{"compound": "IrO2", "space_group": "No. 136", "system": "rutile-type, [001] uniaxial tension, all other stress components relaxed", "method": "r2SCAN", "Young's modulus E in the linear elastic regime [GPa]": 525}
{"compound": "In2O3 (cubic, Ia-3) with a substitutional Re content of 9.5×10²⁰/cm³ (3.12% of In lattice sites)", "system": "neutral dopants periodically arranged on sites of symmetry -3 with 6-fold oxygen coordination, undoped lattice constants from r2SCAN, SOC omitted", "method": "TASK on r2SCAN geometries", "remark": "not checked against measurements", "theoretical Re d in-gap level position (majority spin, mean) relative to the valence band maximum [eV]": 1.38, "theoretical bottom of the Re d level in the majority-spin channel within the bandgap, relative to the valence band maximum [eV]": 1.19, "theoretical majority-spin Re d gap-level top, E − E_VBM [eV]": 1.46, "filling fraction of the majority-spin Re d state in the bandgap [%]": 100, "share on Re of the majority-spin Re d level in the gap [%]": 64}
{"compound": "tetragonal polymorph of HfO2 (P42/nmc) with 9.38% of its cation sites taken by La and 9.38% by V", "system": "zero pressure, one Hf26La3V3O64 SQS", "method": "HSE06", "remark": "the same calculation in r2SCAN+rVV10 missed its lab check; the tetragonal cell is distorted, and is tetragonal only on average", "mean static relative permittivity at constant strain": 31.8, "minimum principal value of the static relative permittivity tensor at fixed strain": 24.3, "intermediate principal value of the clamped static dielectric tensor": 33.2, "greatest principal value of the static relative permittivity tensor at zero strain change": 38.0}
{"compound": "ferroelectric orthorhombic HfO2", "system": "substitutional nitrogen on the oxygen site, on O bonded to 3 Hf at 2.10 Å on average, magnetization 0 μB per cell at charge +1 and 1 μB per cell at charge 0", "method": "r2SCAN", "remark": "a lower electronic state was found; the carrier changes its orbital on the way; one vibration describes it poorly; from an extrapolated curve; such barriers missed their lab check, and real ones can be far lower", "classical electron capture barrier at charge +1 from the configuration coordinate diagram [eV]": 0.00}
{"compound": "β-Ga2O3", "system": "substitutional chlorine on the oxygen site next to substitutional magnesium on the gallium site, charge +1, spin 1/2, on the O site with 3 Ga at a mean 1.91 Å and the Ga site with 6 O at a mean 2.00 Å, about C1 symmetry, nucleus: O with 3 Ga at 1.84 to 1.95 Å, 3.08 Å from the atom with the most spin", "method": "DD-PBE0 on HSE06 geometries", "¹⁷O Fermi contact term [MHz]": -3.23, "¹⁷O anisotropic hfi parameter (A∥ − a)/2 [MHz]": -3.31, "electric quadrupole interaction constant eQV_zz/h of O-17 [MHz]": 4.70, "Voronoi spin population of the atom [electrons]": 0.017}
{"compound": "pristine Ag(111)", "system": "ordered monolayer of the carboxylic acid C13H23F3O2 (R-COOH → RCOO* + ½ H2, R = 12,12,12-trifluorododecyl), 4.63 molecules/nm², 1 per cell", "method": "BEEF-vdW on rev-vdW-DF2 geometries", "remark": "this kind of calculation missed its lab check; such changes were mostly too negative", "work function difference (coated minus uncoated) [eV]": 1.34}
{"compound": "InGaZnO4", "space_group": "No. 10", "system": "substitutional tungsten on the indium site next to the oxygen self-interstitial, cations ordered, In site, first shell of 6 O with mean distance 2.19 Å, m_tot = 0 μB at q = +3 and 1 μB at q = +2, metastable (not lowest-energy) state at q = +2", "method": "DD-r2SCAN", "remark": "one charge is never the lowest (negative U); such barriers missed their lab check, and real ones can be far lower", "Marcus barrier for electron capture in charge state +3 [eV]": 0.05, "classical hole trapping barrier from configuration-coordinate potential energy curves, defect charge +2 before capture [eV]": 0.87, "ΔE_b for h⁺ capture (Marcus), initial charge state +2 [eV]": 0.60}
{"compound": "rutile TiO2", "space_group": "No. 136", "system": "substitutional chromium on the titanium site, charge -1, spin 3/2, about D2h symmetry, nucleus: Ti with 6 O at 1.89 to 2.00 Å, 2.91 Å from the atom with the most spin, mean of 2 alike", "method": "DD-PBE0 on HSE06 geometries", "remark": "not checked against measurements", "⁴⁷Ti QCC [MHz]": -17.5}
{"compound": "an O vacancy near the interface of HfO2/SiO2 on Si0.75Ge0.25(001) strained to Si", "system": "0.3 Å into the Si0.75Ge0.25 from interface 1, the upper (001) face of Si0.75Ge0.25 against SiO2, total charge 0, reaction: Si-Si + H2S → Si-SH + H-Si", "method": "HISS", "remark": "one path at one site in one model; an end point may not be fully relaxed; not checked against measurements", "energy of the initial state with respect to the neutral site plus free H2S [eV]": -0.82}
{"compound": "pristine Al(110) after an uptake of 6.7 F atoms nm⁻²", "system": "recoil ejection of AlF from the surface, 4.446 eV outward recoil normal to the surface applied to all of AlF including shared ligands, one trajectory, 7 Al-Al and 1 F-Al bonds to the surface, Al 3.85 Å below the highest atom, A = 0.90 nm², T = 0 K", "method": "r2SCAN molecular dynamics", "out-of-plane translational kinetic energy of the AlF group at time 226.79 fs [eV]": 0.15, "out-of-plane translational kinetic energy of the AlF group at time 295.44 fs [eV]": 0.09, "out-of-plane translational kinetic energy of the AlF group at time 383.71 fs [eV]": 0.06, "out-of-plane translational kinetic energy of the AlF group at time 485.05 fs [eV]": 0.06, "out-of-plane translational kinetic energy of the AlF group at time 576.58 fs [eV]": 0.08}
{"compound": "amorphous HfO2 on amorphous Al2O3", "system": "O atom (bonded to 1 H at 0.98 Å and 2 Hf at 2.17 to 2.26 Å; bonded to the added H; 2.1 Å into the amorphous HfO2 from the interface) at interstitial H (charge +1; 1.9 Å into the amorphous HfO2 from the interface) in a stack", "method": "HSE06", "remark": "one small model of the interface; includes a wider rearrangement of the stack", "q_IAO(O) in the ground state [e]": -0.78}
{"compound": "water-mediated cleavage of the Si-O bond of Si(C6H5)(OH)2-OSiH3 in the aqueous phase (cluster stand-in for a low-k film or silane monolayer)", "system": "alternative associative route rather than the lowest found, in neat water with 3 additional explicit waters", "method": "PBE0-D3(BJ)/SMD//B3LYP-D4", "remark": "this method missed its lab check", "effective activation Gibbs energy at 25 °C (maximum rise above the lowest preceding minimum, reactants included) [kJ/mol]": 83.2}
{"compound": "interstitial H atom beneath the W(110) surface", "system": "most stable subsurface site at depths of 2.15 to 4.3 Å, 1.8 H per nm²", "method": "r2SCAN+rVV10 on rescaled rev-vdW-DF2 geometries", "absorption energy per H atom with respect to H2 gas (negative when exothermic) [eV]": 0.92}
{"compound": "NiAl", "space_group": "No. 221", "system": "under [210] uniaxial tensile stress", "method": "r2SCAN", "relative change in volume ΔV/V_0 under 1% tensile strain [%]": 0.3, "relative change in volume ΔV/V_0 under 2.5% tensile strain [%]": 0.8, "relative change in volume ΔV/V_0 under 5% tensile strain [%]": 1.5, "relative change in volume ΔV/V_0 under 7.5% tensile strain [%]": 2.1, "relative change in volume ΔV/V_0 under 10% tensile strain [%]": 2.7, "relative change in volume ΔV/V_0 under 12.5% tensile strain [%]": 3.2}
{"compound": "the gas-phase ligand exchange NbF5 + BBr3 → NbBrF4 + BBr2F", "method": "ωB97M-V//ωB97X-D3(BJ)", "remark": "not checked against measurements", "Δ_rH(298 K) [kJ/mol]": -37.8, "reaction Gibbs energy Δ_rG at 100 °C and 1 bar [kJ/mol]": -44.1, "reaction Gibbs energy Δ_rG at 200 °C and 1 bar [kJ/mol]": -45.6, "reaction Gibbs energy Δ_rG at 300 °C and 1 bar [kJ/mol]": -47.0, "reaction Gibbs energy Δ_rG at 400 °C and 1 bar [kJ/mol]": -48.4}
{"compound": "gaseous Ru(allyl)I(CO)", "system": "name: (allyl)(carbonyl)iodoruthenium", "method": "CCSD(T)//ωB97X-D3(BJ)", "remark": "not checked against measurements; probably a little low, as the bonds to iodine come out too short", "EA_vert [eV]": 0.92, "vertical detachment energy of the anion [eV]": 2.95}
{"compound": "wurtzite AlN", "system": "substitutional carbon on the nitrogen site next to substitutional zirconium on the aluminum site, charge +1, spin 1/2, about C3v symmetry, nucleus: C with 3 Al at 1.97 Å and 1 Zr at 2.10 Å, part of the defect and with the most spin", "method": "r2SCAN on HSE06 geometries", "Voronoi spin population of the atom [electrons]": 0.637}
{"compound": "a-SiO2 surface at a coverage of 4.1 OH/nm²", "system": "band of the symmetric C-H stretch of CH3 bonded to C (mixed with the antisymmetric C-H stretch of CH3 bonded to N; one mode per cell) at the reacting site after the step O-H* + (O)2Hf(NEtMe)2* → (O)3Hf(NEtMe)* + HNEtMe (earlier: Hf(NEtMe)4 binds at O-H and loses NEtMe as HNEtMe, then the grafted group loses NEtMe as HNEtMe to another O-H), cell covering 1.5 square nanometres", "method": "r2SCAN+rVV10", "remark": "not checked against measurements; one small patch, and a learned potential made the glass; the product may have lower forms", "IR band intensity per simulation cell (electric field along the surface normal) [km/mol]": 4.0}
{"compound": "normal Si-O bond in the near-interface region of SiO2 on Si-strained Si0.75Ge0.25(001)", "system": "0.8 Å into the amorphous SiO2 from interface 1, total charge 0, reaction: Si-O + HF → Si-F + H-O", "method": "HISS", "remark": "one path at one site in one model; not checked against measurements", "barrier for the forward reaction [eV]": 1.78, "reverse barrier [eV]": 0.40, "reaction energy ΔE_r (E_FS − E_IS) [eV]": 1.38}
{"compound": "interstitial H near the orthorhombic HfO2(100)/amorphous SiO2 interface", "system": "1.9 Å into the amorphous SiO2 from interface 1, bonded to 1 O at charge +1, bonded to 1 Si at charge -1, Fermi level at the VBM of orthorhombic HfO2, against H2 molecules", "method": "HISS", "remark": "one site in one model; not checked against measurements", "ΔE_f, charge state +1 [eV]": -4.68}
{"compound": "amorphous In-Ga-Zn-O (In:Ga:Zn = 2:1:3)", "system": "O atom (bonded to 4 Zn at 1.90 to 2.14 Å), non-defective cell, melt-quench realization 5", "method": "r2SCAN with semicore states", "remark": "such values missed their lab check; a learned potential made the glass", "oxygen-17 quadrupolar coupling C_Q [MHz]": -2.75}
{"compound": "reaction SiH3CH3* → CH3* + SiH3* on Si-terminated CoSi2(111) precovered with 4.0 (Cp) per nm²", "system": "1.49 nm² of surface per periodic cell", "method": "rev-vdW-DF2", "remark": "the layer has a lower arrangement that the search missed; the barrier may be too high, as the path starts above the reactants' lowest state; a structure isn't fully relaxed; the barrier may be too low, as DFT didn't follow the whole path", "d_TS(C-Si), breaking bond [Å]": 2.82, "rigid-slab imaginary frequency at the first-order saddle point, given as a positive number [1/cm]": 152, "net atomic Bader charges summed over the adsorbate in the transition state [e]": -0.48, "ZPE(TS) − ZPE(reactant state) [eV]": -0.12}
{"compound": "atomic N adsorbed on bare Cu(110)", "system": "coverage 0.93 per nm²", "method": "r2SCAN+rVV10", "remark": "this method missed its lab check", "adsorption energy (negative if bound) [eV]": -4.07, "E_ad referenced to 0.5 N2 [eV]": 0.72}
{"compound": "entrance-channel complex of the gas-phase Ta(NH2)3I2 + NH3 → Ta(NH2)4I + HI protolysis", "system": "spin singlet", "method": "r2SCAN-D4//ωB97X-D3(BJ)", "remark": "not checked against measurements", "enthalpy minus the summed enthalpies of the isolated reactants, all at 298 K [kJ/mol]": -86.9}